First-principles data

Compound & Symmetry & Case & Theory & Remark & E$_{surf}$ [J/m2] \\
\hline
Pt-Pd-Sn compound Pt$_{2}$Pd$_{2}$Sn & C2/m & (1 0 0) slab, t$_{film}$ = 9.4 Å & r²SCAN & - & 1.46 \\
Hf3VAl2C2 & P3m1 & (11-20) surface, 6.3 Å film & HSE & doubtful: it includes the strain energy of another functional's geometry & 2.34 \\
Na$_{2}$ZnPH & P2$_{1}$/m & (0 1 0) slab, t$_{film}$ = 9.9 Å & HSE & - & 0.52 \\
Sc$_{5}$Sb$_{4}$Te & I4/m & (0 0 1) slab, t$_{film}$ = 8.7 Å & PET-OMat-S (machine-learned potential) & - & 0.47 \\